Computed values

the aqueous cleavage of the Si-H bond of Si(SiH3)F2-H (a cluster model of silicon) by water (3 further explicit waters, in pure water, associative path) was studied in PBE0-D3(BJ)/SMD//B3LYP-D4 (remark: this method missed its lab check), where its Gibbs energy of activation at 25 °C taken as the largest increase from the reactants or any preceding minimum equals 53.8 kJ/mol and its log10 k (Eyring, per bond, k in s⁻¹, 25 °C, pure water) equals 3.4.

AsH3 adsorbed on bare Si$_{0.5}$Ge$_{0.5}$(100) in the p(2×2) buckled-dimer reconstruction (cell footprint 1.22 nm²) was studied in transition-state theory on rev-vdW-DF2//r²SCAN+rVV10 (remark: not checked against measurements; one random arrangement of the alloy), where its Arrhenius activation energy E$_{a}$,des for desorption of the intact molecule, T = 250 °C equals 0.65 eV, its 150 °C rate constant for desorption as the intact molecule, as log10(k/s⁻¹) equals 7.8, its 250 °C rate constant for desorption as the intact molecule, as log10(k/s⁻¹) equals 9.3, its 350 °C rate constant for desorption as the intact molecule, as log10(k/s⁻¹) equals 10.3 and its 450 °C rate constant for desorption as the intact molecule, as log10(k/s⁻¹) equals 11.0.

the reaction cyclo[CH(SiCl)CHCHCHCH]* → cyclo[CH(Si)CHCHCHCH]* + Cl* on Si-terminated TiSi(210) (axes b < c < a) was studied in harmonic transition-state theory on rev-vdW-DF2 (remark: this method missed its lab check on barriers), where its decadic logarithm of the forward rate coefficient in s⁻¹ at 200 °C equals 10.0, its decadic logarithm of the forward rate coefficient in s⁻¹ at 300 °C equals 10.6, its decadic logarithm of the forward rate coefficient in s⁻¹ at 400 °C equals 10.9 and its log10 k$_{b}$ (s⁻¹ per site, unit coverages) at 300 °C equals 11.7.

A Ga atom (bonded to 4 O; 3.44 Å from the defect) at interstitial H (charge +1; as a hydroxyl; nearest metals Ga at 2.3 Å, Ga at 2.4 Å, Ga at 2.5 Å, Ga at 2.5 Å and Ga at 3.1 Å) in amorphous Ga-Zn-O with Ga:Zn = 5:1 was studied in r²SCAN (remark: not checked against measurements; a learned potential made the glass; without the cell's charged background, about 0.2 eV higher per unit of positive charge; with the core hole its sign may differ), where its initial-state contribution to the Ga 1s binding energy shift from the average over Ga atoms in the defect-free film equals 0.02 eV and its initial-state Ga 1s core-level shift (CLS) from the same atom's binding energy in the pristine structure equals 0.18 eV.

Within optB88-vdW//r²SCAN+rVV10, the reaction Ru(EtCp)2 → C14H17Ru* + H* (by C-H scission, on the surface's metal atoms; Ru(EtCp)2 = bis(ethylcyclopentadienyl)ruthenium) at a full inhibitor layer of 1,3-dimethylimidazol-2-ylidene (bound by IMe → C5H7N2* + ½ H2; 3.4 per nm²) on bare TiN(100) (1.78 nm² cell) (remark: not checked against measurements; other bonds change too) is found to have an energy change of reaction from isolated reactants to adsorbed products of 0.20 eV.

the surface reaction CH$_{3}$C(C)CH_ads → CH$_{3}$CC_ads + CH_ads at the Al/Co-terminated (110) surface of CoAl was studied in rev-vdW-DF2 (remark: not checked against measurements), where its reaction energy with each species adsorbed separately equals -0.43 eV.

gaseous BMeF (name: fluoro(methyl)boron) was studied in ωB97X-D3(BJ), where its ZPVE equals 1.110 eV, its harmonic wavenumber of the lowest-frequency vibration equals 89 cm⁻¹ and its largest harmonic wavenumber equals 3168 cm⁻¹.

Cl⁻ production by DEA to gas-phase SnClBr$_{3}$ with SnBr$_{3}$ as the neutral fragment was studied in B2GP-PLYP-D3(BJ)//ωB97X-D3(BJ) (remark: not checked against measurements), where its E$_{th}$ (thermochemical, 0 K) equals -0.10 eV.

A Si atom (bonded to 4 O at 1.59 to 1.63 Å; 3.3 Å from the defect's centre; 1.4 Å into the amorphous SiO2 from the interface) at Ti on Hf's site (charge -1; spin moment 1 μB; at the interface) in a stack of amorphous HfO$_{2}$ film on amorphous SiO$_{2}$ was studied in PBEsol ΔSCF on HSE06 geometries (remark: atoms' shifts narrowly missed their lab check; one small model of the interface; includes a wider rearrangement of the stack; the frozen core made Si's shifts 12% too large in test molecules), where its Si 2p binding-energy shift excluding final-state screening, vs. the same atom with no defect equals -0.13 eV and its screening part of the defect-induced Si 2p core-level shift (same atom, with vs. without the defect) equals -0.01 eV.

Within r²SCAN, polar orthorhombic (Pca21) HfO$_{2}$ ((111) film, -3% biaxial strain, homogeneous switching via the tetragonal phase) (remark: not checked against measurements; the tetragonal structure is distorted) is found to have a polarization switching barrier of 40.6 meV per formula unit and a half the switched polarization along c of 57.7 μC/cm².

A Ta atom (in Cl4Ta; bonded to 4 Cl, and to 2 O of the surface) of reacted TaCl5 (split into Cl4Ta (on In and O) and Cl (on Ga)) on a-InGaZnO$_{4}$ (6.9 OH/nm²) (θ = 0.86 nm⁻²) was studied in r²SCAN on r²SCAN+rVV10 geometries (remark: one small patch, and a learned potential made the glass; the surface is metastable, as it has a lower form; other products may be lower), where its ground-state QTAIM charge of Ta equals 2.70 e, its Ta Bader charge (core-hole state, incl. hole charge) equals 2.45 e and its increase in the adsorbate's Bader electron population with the core hole (an overestimate of the charge transfer) equals 0.52.

Within RPBE//r²SCAN+rVV10, the reaction In* + 3 HCl(g) + 2 pyridine(g) → In vacancy holding 3 H + InCl3(py)2(g) (py = pyridine) at a top In atom (originally bonded to 5 O) on clean In$_{2}$O$_{3}$(111), bixbyite (D5_3) structure (simulation cell with a 1.78 nm² cross-section parallel to the surface) (remark: not checked against measurements) is found to have an overall reaction energy per atom removed of -2.88 eV.

a (110) superlattice of rock-salt MgO and BeO (4 and 2 cation planes in turn, stress-free, space group P21, pseudocubic axes a ≤ b, single domain at 0 K and fixed strain) was studied in PBEsol (remark: not checked against measurements; r2SCAN+rVV10 misses the rise in permittivity seen in real (Be,Mg)O films), where its mean static dielectric constant ε$_{0}$ equals 10.7, its static dielectric constant along the stacking direction equals 8.68, its static dielectric tensor component ε$_{aa}$ equals 11.8, its static dielectric tensor component ε$_{bb}$ equals 7.86 and its static dielectric constant along c equals 12.4.

the Ge(OH)$_{3}$-OGe(OH)$_{3}$ + 2 HF reaction (aqueous, Ge-O cleavage, GeO$_{2}$ cluster model) (1 M pre-complexed etchant, +3 explicit H2O, associative route) was studied in PBE0-D3(BJ)/SMD//B3LYP-D4 (remark: this method missed its lab check), where its G$_{rel}$ of the reactant complex (RC) at 25 °C, with the infinitely separated reactants set to zero equals 12.5 kJ/mol, its Gibbs energy change at 25 °C on going from the separated reactants to transition state 1 (Ge-F formation accompanied by 2 H transfers) equals 35.2 kJ/mol, its G(first intermediate, adduct) − G(separated reactants) at 25 °C equals 16.4 kJ/mol, its G(INT2, adduct) − G(separated reactants) at 25 °C equals 17.3 kJ/mol, its ΔG(TS3, Ge–O cleavage) vs. separated reactants at 25 °C equals 25.8 kJ/mol and its ΔG of the product complex vs. separated reactants (25 °C) equals 1.9 kJ/mol.

gaseous RuO2(OH) (name: hydroxodioxoruthenium) was studied in B2GP-PLYP-D3(BJ)//ωB97X-D3(BJ) (remark: not checked against measurements), where its ionization energy (adiabatic) equals 9.62 eV, its vertical electron affinity equals 2.18 eV and its EA (adiabatic) equals 2.66 eV.

An ordered monolayer of the phosphonic acid C10H6F17O3P (R-PO(OH)2 → RPO3* + H2, R = 1H,1H,2H,2H-perfluorodecyl) on clean Ru(0001) single-crystal surface (2.27 × 10¹⁴ molecules/cm², 1 per cell) was studied in BEEF-vdW on rev-vdW-DF2 geometries (remark: this kind of calculation missed its lab check; such changes were mostly too negative), where its change in work function after coating (Δφ) equals 0.43 eV.